Calculated properties

r2SCAN, with independent particles predicts that Fe2MnSi (Fm-3m) has a film extinction coefficient at 365 nm of 3.63 and a film RI at 365 nm of 2.87. r2SCAN with independent particles and r2SCANh's gap gives HgZn2S3 (Fdd2) (gap: own, wavelength: 589, thickness: 500) a polarization-dependent absorption edge shift of 0.04 eV, a linear absorption coefficient at a wavelength of 589 nm of 0.90 per μm, a maximum theoretical power conversion efficiency (PCE) of a solar absorber layer 500 nm thick of 19.9 % and an IPA optical dielectric constant of 6.03. an optimally tuned hybrid (PBE-based, with a spin-orbit correction) predicts that Mg2HgTe3 (magnesium mercury telluride) (Cc) has a calculated difference between the minimum direct gap and the fundamental gap with the optimally tuned hybrid functional of 0.00 eV. r2SCAN gives the (0001) surface of 4H-SiC (P63mc) (remark: may be polar) a surface formation energy of 4.30 J m-2. In experiments on SiC (phase not stated), the mean surface energy is 2.8 J/m² (ceramic). r2SCAN predicts that CuGa3As2Te2 (P-4m2) has a G-modulus of 36 GPa and a modulus of elasticity of 90 GPa. r2SCAN predicts that a (110)-oriented surface of Co2RuGa intermetallic (Fm-3m) has a surface formation energy of 2.10 J m-2. r2SCAN+rVV10 predicts that Ag2BeGeS4 (I-4) has a lattice contribution to the thermal conductivity at room temperature, maximized over direction (Boltzmann equation, r2SCAN functional) of 1.14 W/(m K). HSE06 predicts that π-GdBO3 (C2/c) has a calculated bandgap of 6.87 eV. r2SCAN predicts that a (100)-oriented surface of Ca3Al2Sb4 (calcium aluminum antimonide) (Pnnm) (remark: may be polar) has a surface formation energy of 0.61 J m-2. r2SCAN predicts that RbNa3Ag8 intermetallic (P3m1) has a calculated bandgap of 0.00 eV. r2SCAN predicts that a (110)-oriented surface of Pd2PtCu intermetallic (Cmmm) has a surface formation energy of 1.63 J m-2. derived from AMSET without the carriers' screening of phonons (r2SCAN's bands fitted to HSE06's, with spin-orbit coupling), and from the phonons' Boltzmann equation (r2SCAN) predicts that Mg(OH)F (Pnma) has a dimensionless figure of merit at 600 K, optimized over hole concentration, with the phonon thermal conductivity scaled from 300 K of 0.0217. HSE06 predicts that PtGeS (Pca21) has a calculated minimum direct energy gap of 1.96 eV and a bandgap calculated with spin–orbit coupling (SOC) of 1.40 eV. Boltzmann equation in r2SCAN, with Al's mass set to 92.3 gives AgAlTe2 (silver aluminum telluride) (I-42d) (temperature: 300, grain: 50, mass of: Al, mass: 92.3) a mean phonon thermal conductivity κph for 50 nm grains at room temperature from the Boltzmann transport equation with r2SCAN force constants and an altered mass for one atomic species of 0.81 W/(m K). Boltzmann equation in r2SCAN+rVV10, with Be's mass set to 112.4 gives chalcopyrite BeSiAs2 (I-42d) (temperature: 300, grain: 20, mass of: Be, mass: 112.4) a relative coherence contribution to the lattice thermal conductivity at room temperature (BTE, r2SCAN, one element's mass changed) of 0.49 %, a four-phonon scattering fraction for heat-carrying modes at room temperature from the Boltzmann transport equation with r2SCAN and an altered atomic mass for one element of 5.2 %, a phonon mean free path at 50% cumulative lattice thermal conductivity at room temperature (BTE, r2SCAN, one element's mass changed) of 237.1 nm, a lattice thermal conductivity along the a axis at room temperature from the Boltzmann transport equation in r2SCAN with the atomic mass of one element changed of 26.51 W/(m K), a b-direction κph at room temperature from the Peierls–Boltzmann equation at the r²SCAN level, with one element assigned a different atomic mass of 26.51 W/(m K) and a r²SCAN Boltzmann transport lattice thermal conductivity κ_lat along c at room temperature with an artificial mass for one element of 26.72 W/(m K). HSE06 gives SnW2O8 (C2/c) a calculated minimum direct energy gap of 4.25 eV. r2SCAN gives SrGeO3 (P-1) a formation enthalpy of -2.50 eV/atom. r2SCAN predicts that LiCu intermetallic (Fd-3m) has a r2SCAN resistivity of a square wire of width 8 nm at room temperature, including any spin-orbit correction of 22.9 μΩ-cm, an electron Drude lifetime τD at room temperature from r2SCAN, with spin–orbit correction if any of 9.3 fs, a phonon-limited electrical resistivity at 77 K from the Ziman formula of 1.86 μΩ-cm, a plasma frequency (r2SCAN, with any SOC correction) of 6.85 eV, a temperature coefficient of the phonon-limited resistivity at room temperature (r2SCAN, with any spin-orbit correction) of 0.370 % per K and a ratio of worst-direction to best-direction resistivity in r2SCAN, after any SOC correction of 1.00. Boltzmann equation in r2SCAN+U, with Ni's mass set to 184 gives Ni2Mn3O8 (nickel manganese oxide) (C2/m) (temperature: 300, mass of: Ni, mass: 184.0) (remark: without scattering by spins) an average lattice thermal conductivity at room temperature (BTE, r2SCAN+U) with the atomic mass of one element changed of 19.55 W/(m K), a largest principal value of the r2SCAN+U BTE lattice thermal conductivity tensor at room temperature after mass substitution on one element of 24.20 W/(m K), a lowest directional κL at room temperature (r2SCAN+U, phonon BTE, one element's mass altered) of 13.46 W/(m K), a max/min anisotropy of κ_lat at room temperature from the r2SCAN+U phonon BTE with mass substitution on one element of 1.80, a mean lattice thermal conductivity κl at room temperature with all elements monoisotopic and one assigned a different mass (Boltzmann transport, r2SCAN with a Hubbard U) of 20.23 W/(m K) and an a-axis lattice thermal conductivity at room temperature (BTE, r2SCAN+U, atomic mass of one element modified) of 13.71 W/(m K). r2SCAN+rVV10 predicts that ZnSnAsP(211) (I2_12_12_1) has a surface formation energy of 0.89 J m-2. r2SCAN predicts that AlZr3N2 (aluminum zirconium nitride) (P6_3/mmc) has a r2SCAN resistivity of a square wire of width 8 nm at room temperature, including any spin-orbit correction of 83.6 μΩ-cm, an electron Drude lifetime τD at room temperature from r2SCAN, with spin–orbit correction if any of 10.3 fs, a phonon-limited electrical resistivity at 77 K from the Ziman formula of 6.22 μΩ-cm, a plasma frequency (r2SCAN, with any SOC correction) of 2.72 eV, a temperature coefficient of the phonon-limited resistivity at room temperature (r2SCAN, with any spin-orbit correction) of 0.419 % per K and a ratio of worst-direction to best-direction resistivity in r2SCAN, after any SOC correction of 1.14. HSE06 gives BiGeTe3 (P-31m) a calculated minimum direct energy gap of 0.83 eV. r2SCAN gives a (210)-oriented surface of HfIrGe (hafnium iridium germanide) (Pnma) a work function Φ of 4.45 eV. r2SCAN gives the (001) surface of SiTeS (P-1) a surface formation energy of 0.02 J m-2. r2SCAN gives Cs2HfS3 (cesium hafnium sulfide) (Cmcm) a lattice contribution to the thermal conductivity at room temperature, maximized over direction (Boltzmann equation, r2SCAN functional) of 1.15 W/(m K). HSE06 gives Al2TeS2 (I4_1md) a calculated minimum direct energy gap of 3.70 eV, a bandgap calculated with spin–orbit coupling (SOC) of 3.48 eV, a calculated density of 3.17 g/cm3 and an energy above the lowest-energy combination of other phases of -13 meV atom⁻¹. r2SCAN predicts that the (110) surface of A15 V3Pt (Pm-3n) has a surface formation energy of 2.79 J m-2. r2SCAN+U gives RbLa2Mn2O7 (rubidium lanthanum manganese oxide) (I4/mmm) a calculated density of 6.26 g/cm3, an energy above the lowest-energy combination of other phases of 61 meV atom⁻¹ and a D(EF) of 0.09 per eV per atom. r2SCAN gives Li2Ag5Cd5 intermetallic (C2/m) an electron-phonon resistivity at 300 K of 6.3 μΩ-cm. r2SCAN gives the (10-11) surface of Y2W2O7 (R3m) a surface formation energy of 0.75 J m-2. an optimally tuned hybrid (PBE-based, with a spin-orbit correction) gives rhombohedral perovskite BiAlO3 a calculated difference between the minimum direct gap and the fundamental gap with the optimally tuned hybrid functional of 0.01 eV. vdW-DF3-opt2 predicts that Ca2Zn intermetallic (I4/mmm) has a formation enthalpy of -0.21 eV/atom.